Sr2ZnN2 (space group I4/mmm, No. 139); r2SCAN+rVV10, averaged at 300 K; avg. mh* 1.09 mₑ
LuI2Br (space group C2, No. 5); r2SCAN+rVV10, averaged at 300 K; avg. mh* 1.30 mₑ